Simulation summary

We ran HSE06 on Al2GaSc3P6 in C222, #21 (remark: doubtful: the cell and its end members may not have kept one structure) and found that its mixing enthalpy with respect to C222 Ga2AlP3 and C222 Sc2AlP3 is 35.16 meV/atom.